Simulation summary

Within r2SCAN, Mg5GaAl2 (Cmcm) is found to have an unscreened intraband plasma energy of 6.48 eV, a lowest principal unscreened plasma frequency of 5.94 eV, a lowest plasmon frequency of 12.55 eV, a plasmonic figure of merit −ε′/ε″ at 633 nm of 2.1, a solar absorptance of an opaque sample of 12 % and a daylight transmittance of a 10 nm film of 16 %.
CaIn5Bi2 (Pbam) was studied in r2SCAN+rVV10, where its unscreened intraband plasma energy equals 4.20 eV, its lowest principal unscreened plasma frequency equals 3.35 eV, its lowest plasmon frequency equals 11.44 eV, its plasmonic figure of merit −ε′/ε″ at 633 nm equals 0.84, its solar absorptance of an opaque sample equals 23 % and its daylight transmittance of a 10 nm film equals 14 %.